At the PBEsol level, a single Mo adatom on Cu(111) with Ru in a quarter of its top layer (remark: the same calculation in r2SCAN+rVV10 missed its lab check on metal adatoms; the added element's arrangement is assumed; one such structure, met by chance) shows an adsorption energy from the free atom, once it has entered or rearranged the surface of -5.093 eV.